DFT results

hybrid DFT (HSE06) run on beta-Si3N4, Al–O complex (Al_Si–O_i), charge 0, spin 1/2, about C1 symmetry, nucleus: N with 1 O at 1.44 Å, 2 Si at 1.78 to 1.81 Å and 1 Al at 1.99 Å, 1.44 Å from the atom with the most spin finished: isotropic ¹⁴N hyperfine coupling a = 1.74 MHz, axial ¹⁴N hyperfine coupling b (A∥ = a + 2b) = 3.45 MHz, quadrupole coupling eQVzz/h of ¹⁴N = 5.54 MHz, field-gradient asymmetry η = 0.41, net spin on the atom (in its Voronoi cell) = 0.044 electrons, net s spin on the atom (in its PAW sphere) = 0.001 electrons